Simulation summary

Experimentally, TiSrO3 (cubic perovskite, Pm-3m) has a smallest direct gap of 3.75 eV. Within HSE06, rhombohedral TiSrO3 in R3m, No. 160 is found to have a calculated minimum direct band gap of 3.796 eV.